1. IrRhCo2 [I-4m2]: PBEsol elastic tensor component C$_{12}$ 206.1 GPa, elastic tensor component C$_{13}$ 195.5 GPa, elastic tensor component C$_{33}$ 470.9 GPa, elastic tensor component C$_{44}$ 203.5 GPa, highest spin magnetic moment among all atomic sites 1.105 μ_B, polycrystalline Poisson's ratio ν (Hill average) 0.253
2. CrMn2Co [P4/mmm]: PBEsol (remark: doubtful) elastic tensor component C$_{12}$ 143.1 GPa, elastic tensor component C$_{13}$ 119.5 GPa, elastic tensor component C$_{33}$ 360.2 GPa, elastic tensor component C$_{44}$ 110.1 GPa, highest spin magnetic moment among all atomic sites 2.315 μ_B, polycrystalline Poisson's ratio ν (Hill average) 0.263
3. FeRh$_{2}$Ge [I4/mmm, tetragonal]: PBEsol elastic tensor component C$_{12}$ 192.4 GPa, elastic tensor component C$_{13}$ 191.7 GPa, elastic tensor component C$_{33}$ 301.1 GPa, elastic tensor component C$_{44}$ 84.89 GPa, highest spin magnetic moment among all atomic sites 3.015 μ_B, polycrystalline Poisson's ratio ν (Hill average) 0.352
4. NbRu$_{2}$Fe [P4/mmm, tetragonal]: r2SCAN elastic tensor component C$_{12}$ 190.1 GPa, elastic tensor component C$_{13}$ 152.4 GPa, elastic tensor component C$_{33}$ 380.2 GPa, elastic tensor component C$_{44}$ 96.47 GPa, highest spin magnetic moment among all atomic sites 3.453 μ_B, polycrystalline Poisson's ratio ν (Hill average) 0.309
5. Pt$_{2}$NiZn [I4/mmm, tetragonal]: PBEsol elastic tensor component C$_{12}$ 190.7 GPa, elastic tensor component C$_{13}$ 191.8 GPa, elastic tensor component C$_{33}$ 266.7 GPa, elastic tensor component C$_{44}$ 106.7 GPa, highest spin magnetic moment among all atomic sites 0.682 μ_B, polycrystalline Poisson's ratio ν (Hill average) 0.341
6. CoPt [I41/amd]: PBEsol elastic tensor component C$_{12}$ 222.1 GPa, elastic tensor component C$_{13}$ 204.4 GPa, elastic tensor component C$_{33}$ 377.7 GPa, elastic tensor component C$_{44}$ 143.2 GPa, highest spin magnetic moment among all atomic sites 1.815 μ_B, polycrystalline Poisson's ratio ν (Hill average) 0.322 [measured: CoPt (CuAuI type, P4/mmm): ordered moment 1.6 μB (for Co, ordered)]
7. TiMnFeCo [F-43m]: PBEsol elastic tensor component C$_{12}$ 161.9 GPa, elastic tensor component C$_{44}$ 110.2 GPa, highest spin magnetic moment among all atomic sites 2.540 μ_B, polycrystalline Poisson's ratio ν (Hill average) 0.307, polycrystalline longitudinal sound velocity 6.577 km/s, polycrystalline transverse sound velocity 3.470 km/s
8. ScHfRhCo [F$\bar{4}$3m, cubic]: PBEsol elastic tensor component C$_{12}$ 138.3 GPa, elastic tensor component C$_{44}$ 60.27 GPa, highest spin magnetic moment among all atomic sites 0.554 μ_B, polycrystalline Poisson's ratio ν (Hill average) 0.369, polycrystalline longitudinal sound velocity 4.646 km/s, polycrystalline transverse sound velocity 2.118 km/s
9. HfZrRuCo [F$\bar{4}$3m, cubic]: PBEsol elastic tensor component C$_{12}$ 133.3 GPa, elastic tensor component C$_{44}$ 64.66 GPa, highest spin magnetic moment among all atomic sites 0.842 μ_B, polycrystalline Poisson's ratio ν (Hill average) 0.335, polycrystalline longitudinal sound velocity 4.929 km/s, polycrystalline transverse sound velocity 2.456 km/s
10. TiAu$_{2}$Cu [P4/mmm, tetragonal]: PBEsol elastic tensor component C$_{12}$ 144.7 GPa, elastic tensor component C$_{13}$ 164.2 GPa, elastic tensor component C$_{33}$ 179.8 GPa, elastic tensor component C$_{44}$ 93.69 GPa, highest spin magnetic moment among all atomic sites 0.505 μ_B, polycrystalline Poisson's ratio ν (Hill average) 0.401
11. MnRu$_{2}$As [Fm$\bar{3}$m, cubic]: PBEsol elastic tensor component C$_{12}$ 184.8 GPa, elastic tensor component C$_{44}$ 110.2 GPa, highest spin magnetic moment among all atomic sites 3.317 μ_B, polycrystalline Poisson's ratio ν (Hill average) 0.318, polycrystalline longitudinal sound velocity 6.035 km/s, polycrystalline transverse sound velocity 3.119 km/s
12. VMn2Zn [P4/mmm]: r2SCAN (remark: doubtful) elastic tensor component C$_{12}$ 64.56 GPa, elastic tensor component C$_{13}$ 48.80 GPa, elastic tensor component C$_{33}$ 124.8 GPa, elastic tensor component C$_{44}$ 91.14 GPa, highest spin magnetic moment among all atomic sites 3.501 μ_B, polycrystalline Poisson's ratio ν (Hill average) 0.171